## monoclinic ZrO2 (P21/c), Au on Zr's site, charge +2, spin 1/2, about C1 symmetry, nucleus: Zr with 7 O at 2.03 to 2.28 Å, 2.17 Å from the atom with the most spin
DD-PBE0 on HSE06 geometries results
remark: the isotropic part is numerically unsure by about 3 MHz; the isotropic part lacks core polarization
⁹¹Zr isotropic hyperfine coupling constant: 10.9 MHz

## HfZrO4 (No. 7), pair made of a Hf vacancy defect and W on the Hf site (v(Hf)–W(Hf)), polar orthorhombic phase, Hf and Zr in alternate (001) planes, charge -3, spin 1/2, about C1 symmetry, nucleus: Zr with 7 O at 2.04 to 2.27 Å, 3.49 Å from the atom with the most spin
PBEsol on HSE06 geometries results
remark: hardly checked against measurements for such a metal; the isotropic part is numerically unsure by about 3 MHz; the isotropic part lacks core polarization
⁹¹Zr isotropic hyperfine coupling constant: -7.22 MHz